First-principles data

Crystal	Case	Theory	Remark	Energetically favored charge state with the Fermi level at the top of the valence band of amorphous InGaZnO4 [e]	Defect charge state with the Fermi level at the conduction band edge of amorphous InGaZnO4 [e]
Fe_Ga-H complex near the a-Al2O3/a-InGaZnO4 interface	2.3 Å into the a-InGaZnO4 from interface 1	DFT-HSE06	one site in one model; shallow levels aren't counted	2	1
V_O near the a-SiO2/a-InGaZnO4 interface, model 2	a-SiO2 side, 4.4 Å from interface 2, site with 2 Si nearest neighbors	DFT-r2SCAN	one site in one model; shallow levels aren't counted	2	0.00
near-interfacial V_O in an amorphous HfO2/InGaZnO4 bilayer, both layers amorphous	site with 1 Ga, 1 In and 1 Zn neighbors in amorphous InGaZnO4, 6.5 Å away from interface 2	DFT-r2SCAN	one site in one model; shallow levels aren't counted; a nearby site is lower; a lower state of another sort isn't counted; a lower structure may be missing	2	0.00